At the BLYP level, a Se(Ag)⁰ center in a sheet of AgSeO3 (20-atom cell) shows a DOS near E$_F$ (about ±0.4 eV) of 0.207 states/eV per atom.
According to r2SCAN+D4+SOC, Zn2Au10Ga9Sb9 (P3) (far pair) has a DOS near E$_F$ (about ±0.4 eV) of 0.345 states/eV per atom.
According to vdW-DF2, a neutral Cu vacancy in Y$_2$Rh$_3$Cu (R$\bar{3}$m) (24-atom cell) has a DOS near E$_F$ (about ±0.4 eV) of 0.816 states/eV per atom.
At the DFT-HSE06 level, V$_3$WRu$_2$ (Cmmm) shows a DOS near E$_F$ (about ±0.4 eV) of 0.714 states/eV per atom.
At the DFT-r2SCAN level, a S substitutional on Se in Zr$_5$Sb$_3$Se (P6$_3$/mcm) (1 in 4) shows a DOS near E$_F$ (about ±0.4 eV) of 0.549 states/eV per atom.
According to HSE06+D3(BJ), a neutral Se vacancy (site 2 of 3) in TaSn$_4$S$_7$Se$_3$ (P3m1) (45-atom cell) has a DOS near E$_F$ (about ±0.4 eV) of 0.142 states/eV per atom.
At the DFT-HSE06 level, a Sb substitutional on Ti in CaTi$_2$O$_4$ (Cmcm) (1 in 12) (remark: doubtful: the cell isn't fully relaxed) shows a DOS near E$_F$ (about ±0.4 eV) of 0.110 states/eV per atom.
According to r2SCAN+rVV10+SOC, Hf2Ta3VC6 (C2/m) has a DOS near E$_F$ (about ±0.4 eV) of 0.308 states/eV per atom.
According to DFT-HSE06, a Sb substitutional on Si (site 5 of 10) in Si$_5$C (Cm) (10% Sb) has a DOS near E$_F$ (about ±0.4 eV) of 0.153 states/eV per atom.
At the DFT-PBEsol level, a neutral Ni vacancy in ZrNi$_4$Ga (F$\bar{4}$3m) (24-atom cell) shows a DOS near E$_F$ (about ±0.4 eV) of 0.818 states/eV per atom.
At the r2SCAN+SOC level, an Ag substitutional on Zn in Ru$_2$ZnAl$_3$ (P4/mmm) (1 in 4) (remark: doubtful) shows a DOS near E$_F$ (about ±0.4 eV) of 0.288 states/eV per atom.
According to DFT (LDA), Pt substituting for Ni in NiAlS2 (I-42d) (25% Pt) has a DOS near E$_F$ (about ±0.4 eV) of 0.610 states/eV per atom, a spin polarization near the Fermi level of -32.21 %, a total spin magnetic moment of the cell of 2.38 μ_B and a max. atomic spin moment m$_s$ of 0.658 μ_B.
According to DFT-r2SCAN, PdSe (P63/mmc) has a DOS near E$_F$ (about ±0.4 eV) of 0.529 states/eV per atom.
According to HISS, a neutral Cu vacancy in Sc$_4$Pt$_2$AgCu (R$\bar{3}$m) (32-atom cell) has a DOS near E$_F$ (about ±0.4 eV) of 0.480 states/eV per atom.
According to r2SCAN+SOC, Cd substituting for Mg in MgScIrPt (P4mm) (1 in 8) has a DOS near E$_F$ (about ±0.4 eV) of 0.232 states/eV per atom.
At the DFT-r2SCAN level, MgZrPtPd (F-43m) shows a DOS near E$_F$ (about ±0.4 eV) of 0.568 states/eV per atom.
According to DFT-PBEsol, Sn substituting for In in Ba2SrIn (P4/mmm) (10% Sn) has a DOS near E$_F$ (about ±0.4 eV) of 1.130 states/eV per atom.
At the mBEEF level, Pb substituting for Bi in Pd3AuBi2Sb6 (R-3) (1 in 8) shows a DOS near E$_F$ (about ±0.4 eV) of 0.402 states/eV per atom.
At the DFT-PBEsol level, neutral antisite Zn on the Ca sublattice in Ca$_2$Zn$_6$Si$_3$ (P31m) (33-atom cell) (remark: doubtful: the cell's symmetry or starting geometry may have kept it from a lower structure) shows a DOS near E$_F$ (about ±0.4 eV) of 0.266 states/eV per atom.
According to r2SCAN+rVV10, TaRh$_2$Ni (P4/mmm) has a DOS near E$_F$ (about ±0.4 eV) of 0.640 states/eV per atom.
At the DFT-HSE06 level, neutral antisite Ti on the Zr sublattice (site 1 of 2) in Zr$_4$TiC$_5$ (R$\bar{3}$m) (30-atom cell) shows a DOS near E$_F$ (about ±0.4 eV) of 0.111 states/eV per atom.
At the rVV10 level, Ta$_2$MoS$_5$Se (Cm) shows a DOS near E$_F$ (about ±0.4 eV) of 0.608 states/eV per atom, a VRH shear modulus G of 30.44 GPa, a Hill-averaged Young's modulus of 76.68 GPa and a Poisson's ratio (Hill) of 0.260.
According to DFT-PBEsol, Hf substituting for Ta (site 5 of 5) in Ta5Nb3W8 (Cmm2) (20% Hf) has a DOS near E$_F$ (about ±0.4 eV) of 0.805 states/eV per atom.
According to DFT-HSE06, Lu$_5$Si$_3$ (P6$_3$/mcm) has a DOS near E$_F$ (about ±0.4 eV) of 0.384 states/eV per atom.
At the BLYP level, a substitutional Pt dopant in niobium metal (1 in 32) shows a DOS near E$_F$ (about ±0.4 eV) of 1.315 states/eV per atom.
According to DFT-HSE06, neutral interstitial Bi in Au$_3$InSnBi (R3) (24-atom cell) (remark: doubtful: the cells may differ in a second way, such as a distortion that only some of them made, so their differences needn't come from the stated change) has a DOS near E$_F$ (about ±0.4 eV) of 0.339 states/eV per atom.
According to DFT-PBEsol, a Li substitutional on Cu in CuFeCoGe$_2$ (P2/c) (1 in 6) has a DOS near E$_F$ (about ±0.4 eV) of 0.653 states/eV per atom.
At the DFT (LDA) level, a Zr substitutional on Ti (site 1 of 2) in HfTi$_4$Se$_8$Te$_2$ (P$\bar{3}$m1) (1 in 12) shows a DOS near E$_F$ (about ±0.4 eV) of 0.444 states/eV per atom.
At the DFT-HSE06 level, a neutral Ga vacancy in MnGaSi (I4/mmm) (30-atom cell) shows a DOS near E$_F$ (about ±0.4 eV) of 0.266 states/eV per atom.
At the DFT-PBEsol level, a Pt substitutional on Pd in WIr$_2$Pd (P$\bar{6}$m2) (under +0.75% of biaxial strain in the (0001) plane, 1 in 9) shows a DOS near E$_F$ (about ±0.4 eV) of 0.760 states/eV per atom.
According to DFT-HSE06, Co substituting for Pd (4-fold site) in BaPd2P2 (Cmme) (1 in 12) (remark: doubtful: the cells may differ in a second way, such as a distortion that only some of them made, so their differences needn't come from the stated change) has a DOS near E$_F$ (about ±0.4 eV) of 0.296 states/eV per atom.
At the r2SCAN+SOC level, a Pt substitutional on Ta in L12 TaRh$_3$ (Pm$\bar{3}$m) (1 in 8) shows a DOS near E$_F$ (about ±0.4 eV) of 0.738 states/eV per atom.